DFT results

r²SCAN+rVV10 gives ZrPtS2Se2 (No. 12) an average Zr-site bond length (6 nearest neighbors) of 2.637 Å.

r2SCAN predicts that Hf2TiZrN4 (No. 10) has an average Zr-site bond length (6 nearest neighbors) of 2.267 Å.